We ran transition-state theory on ωB97M-V//r2SCAN+rVV10 on the reaction Mo(CO)6 → Mo(CO)5* + CO on amorphous SiO₂ film surface with an areal OH density of 4.1/nm² (1.45 nm² cell, gas at 10 Pa) (remark: r2SCAN+rVV10 missed its lab check on sticking probabilities; one patch of a glass that a learned potential made; the slab has a lower form) and found that its log10 of the site-normalised net rate (s⁻¹) at 150 °C, parallel reactions not considered is -3.8, its log10 of the site-normalised net rate (s⁻¹) at 250 °C, parallel reactions not considered is -3.2, its log10 of the site-normalised net rate (s⁻¹) at 350 °C, parallel reactions not considered is -2.7 and its log10 of the site-normalised net rate (s⁻¹) at 450 °C, parallel reactions not considered is -2.4.